Computed values

According to PBEsol, Sc2CrCo3 (R-3m) has a ΔEf of -0.30 eV/atom.

At the PBEsol+SOC level, CrTe5 (Cmcm) shows an electronic DOS in a window of about ±0.4 eV centered on the Fermi energy of 0.501 states/eV per atom, a largest local magnetic moment (spin contribution) of 2.509 μ_B and a maximum absolute m_orb over all atomic sites of 0.015 μ_B.

At the HSE06 level, ScInS2 (R-3m) shows a calculated minimum direct band gap of 2.202 eV.

According to BEEF-vdW, CoPt2Cu (P4/mmm) has an elastic stiffness c12 of 89.21 GPa, an elastic stiffness c13 of 148.5 GPa, an elastic stiffness c33 of 232.7 GPa, an elastic stiffness c44 of 102.0 GPa, a largest local magnetic moment (spin contribution) of 2.010 μ_B and a Poisson's ratio νH in the Hill approximation of 0.307.

At the HSE06 level, Sr2ScO3F (P4/nmm) shows a volume per atom of 15.2 Å³/atom.

According to DD-RSH-CAM, RbNaCdTe2 (Cm) has a calculated band gap of 2.40 eV.

According to HSE06, Ca2CoI6 (P-31m) (external pressure of 1 GPa) (remark: doubtful: the run may have ended in a false, metastable or unconverged electronic or spin state) has a calculated band gap of 1.45 eV.

At the r²SCAN level, Ba4Zn2PNAs2 (Pm) (-1.5% biaxial strain in the (001) plane, other dimensions held) (remark: doubtful) shows a hole conductivity effective mass (directional harmonic mean) of 0.328 m_e.